Simulation summary

Crystal & Symmetry & System & Functional & Remark & Result \\
\hline
SnV$_{9}$O$_{25}$ & P$\bar{1}$, No. 2 & - & r²SCAN+U & - & formation enthalpy -2.2 eV/atom \\
LuN & Fm-3m & (100) surface & band alignment in G0W0 (on r²SCAN's bands) & - & E$_{vac}$ − E$_{VBM}$ at the G0W0 level 4.11 eV; EA (G0W0, most stable surface) 3.37 eV \\
ScWOs & Imma & - & r2SCAN meta-GGA & - & net magnetic moment μ 0.0 μ_B/atom \\
CaGeO3 & R-3 & (2-1-13) surface & r2SCAN meta-GGA & - & VBM depth below vacuum 6.0 eV \\
LaAlGe$_{3}$O$_{9}$ & R$\bar{3}$, No. 148 & (0001) face & r2SCAN meta-GGA & - & VBM depth below vacuum 8.6 eV \\
La$_{3}$B$_{3}$N & C2/m, No. 12 & - & r2SCAN meta-GGA & - & formation enthalpy -0.6 eV/atom \\
Hg$_{11}$O$_{4}$I$_{2}$BrCl & P1, No. 1 & - & r²SCAN+rVV10 & - & theoretical electronic band gap 1.6 eV \\
Be$_{2}$Zn$_{3}$Al$_{5}$As$_{5}$Te$_{5}$ & P$\bar{4}$, No. 81 & - & r2SCAN meta-GGA & - & net magnetic moment μ 0.0 μ_B/atom \\
RuNbO$_{4}$ & I4$_{1}$md, No. 109 & - & r2SCAN meta-GGA & - & bulk modulus K 249 GPa \\
Ti$_{3}$SnC$_{2}$ MAX phase & P6$_{3}$/mmc, No. 194 & (10$\bar{1}$2) face & r2SCAN meta-GGA & - & work function φ 3.5 eV \\
Ca$_{5}$Si$_{3}$ & I4/mcm, No. 140 & (001) face & r2SCAN meta-GGA & - & E$_{surf}$ 0.9 J m-2 \\
α-NbO(PO$_{4}$) & - & - & r2SCAN meta-GGA & - & formation enthalpy -2.7 eV/atom \\
MnPt$_{4}$ & P2/m, No. 10 & (001) face & r2SCAN meta-GGA & on (001), next to Pt & dissociation barrier of adsorbed H$_{2}$ (r2SCAN) 0.00 eV; r2SCAN transition-state energy for H$_{2}$ dissociation -0.19 eV; dissociative chemisorption energy of H$_{2}$ with fragments on neighbouring sites at the r²SCAN level -0.79 eV \\
In$_{4}$TiO$_{8}$ & R3, No. 146 & - & r2SCAN meta-GGA & - & ρ 6.27 g/cm³; E$_{hull}$ (compound itself excluded from the hull) 62 meV atom⁻¹; cohesive energy per atom 4.98 eV/atom \\
ThTeSe & Pnma, No. 62 & - & r2SCAN meta-GGA & - & average volume per atom 28 A^3/atom \\
NbAs & Pmmn, No. 59 & - & r2SCAN meta-GGA & - & γ (most stable face and termination) 0.86 J m-2; work function Φ for the most stable facet and termination 4.41 eV \\
YAsTe & P4/nmm & - & r2SCAN meta-GGA & - & average volume per atom 25 A^3/atom \\
ZrTi2Ru3 & Cmmm & - & r2SCAN meta-GGA & - & modulus of rigidity 105 GPa; Young's modulus 270 GPa \\
Ag$_{4}$CdO$_{5}$ & I4/m, No. 87 & - & r2SCAN meta-GGA & - & bulk modulus K 150 GPa \\
CdNiPt3O8 & R-3m & - & r²SCAN+U & - & bulk modulus K 109 GPa \\
MgFeO$_{2}$ & I4$_{1}$/amd, No. 141 & - & HSE06 hybrid DFT & - & formation enthalpy -2.2 eV/atom \\
AuAlTe$_{2}$ & I$\bar{4}$2d, No. 122 & hydrogen at an interstitial site & r²SCAN+rVV10, against HSE06's band edges & - & donor ionisation energy (E$_{C}$ − E$_{D}$) 0.77 eV; acceptor level above the VBM 0.41 eV; depth ΔE of the deepest defect level from the closer of E$_{c}$ and E$_{v}$ 0.41 eV; ΔE$_{form}$(H_i, q = +1) at the VBM 1.26 eV \\
NaReN2 & P63/mmc & - & r2SCAN meta-GGA & - & formation enthalpy -0.5 eV/atom \\
InW3Te3 & P63/m & - & r2SCAN meta-GGA & - & average volume per atom 27 A^3/atom \\
Mg11PtW12O48 & C2 & - & r²SCANh & - & net magnetic moment μ 0.0 μ_B/atom \\
YZrCo2 & Amm2 & (001) surface, no spin & DFT (PBEsol) & - & E$_{surf}$ 1.2 J m-2 \\
Cs$_{2}$Cu$_{2}$MgI$_{6}$ & P2$_{1}$/m, No. 11 & (10$\bar{2}$) face & r²SCAN+rVV10 & - & E$_{surf}$ 0.2 J m-2 \\
LaReIrSi$_{2}$ & I$\bar{4}$m2, No. 119 & - & r2SCAN meta-GGA & - & mean energy for a set of vacant lattice sites 2.53 eV \\
Pb$_{6}$La$_{2}$HfSn$_{2}$Te$_{13}$ & P$\bar{1}$, No. 2 & - & r²SCAN+rVV10 & - & modulus of rigidity 19 GPa; Young's modulus 47 GPa \\
La$_{2}$AgSb$_{3}$O$_{11}$ & Pn$\bar{3}$, No. 201 & - & DFT (PBEsol) & - & theoretical smallest valence-to-conduction band separation at the same k-point 0.29 eV \\
La$_{7}$YGa$_{8}$O$_{24}$ & R32, No. 155 & (10$\bar{1}$4) face & r2SCAN meta-GGA & - & E$_{surf}$ 1.3 J m-2 \\
SmI$_{3}$ & Cmcm, No. 63 & - & r²SCAN+rVV10 & 4f moments left out & net magnetic moment μ 0.0 μ_B/atom \\